Within r2SCAN meta-GGA, Rb4Sr2ZrNbO7N in P1, No. 1 is found to have an electronic permittivity by r2SCAN of 3.06.
Within r2SCAN meta-GGA, LiZnBeAlS4 in Pc is found to have an electronic permittivity by r2SCAN of 4.62.
SbSe2 in C2/m, No. 12 was studied in r2SCAN meta-GGA, where its electronic permittivity by r2SCAN equals 10.99.
SrGa2Te4 in I422, No. 97 was studied in r2SCAN meta-GGA, where its electronic permittivity by r2SCAN equals 8.36.
Mg5PtV12O36 in P-1, No. 2 was studied in r2SCAN meta-GGA, where its electronic permittivity by r2SCAN equals 5.46.
Within r2SCAN meta-GGA, Li4Sc3Zr7Ir8Cu3Sn6Sb4 in P2, No. 3 is found to have an electronic permittivity by r2SCAN of 18.51.
Within r2SCAN meta-GGA, LiSrAl2N3 in P63/mmc, No. 194 is found to have an electronic permittivity by r2SCAN of 5.38.
Within r2SCAN meta-GGA, LaBe3H9 in P1, No. 1 is found to have an electronic permittivity by r2SCAN of 4.02.
In the lab, SiO2 (amorphous) shows an electronic permittivity of 2.098 (extrapolated from visible refractive index, refractive index dispersion). stishovite (SiO2) in P42/mnm was studied in r2SCAN meta-GGA, where its electronic permittivity by r2SCAN equals 3.26.
Within r2SCAN meta-GGA, Ga2Te3 in Cc, No. 9 is found to have an electronic permittivity by r2SCAN of 9.94.
Within r2SCAN meta-GGA, BiScO3 in C2/c, No. 15 is found to have an electronic permittivity by r2SCAN of 5.27.
Within r2SCAN meta-GGA, AgMg2GaSe4 in Pmn21 is found to have an electronic permittivity by r2SCAN of 5.42.
Within r2SCAN meta-GGA, MgC2 in P42/mnm, No. 136 is found to have an electronic permittivity by r2SCAN of 3.91.
Within r2SCAN meta-GGA, B3ON2F in Pnma is found to have an electronic permittivity by r2SCAN of 2.90.
Within r2SCAN meta-GGA, Zn4PS2Br in I-42m is found to have an electronic permittivity by r2SCAN of 5.74.
Within r2SCAN meta-GGA, CuScS2 in C2/m, No. 12 is found to have an electronic permittivity by r2SCAN of 9.06.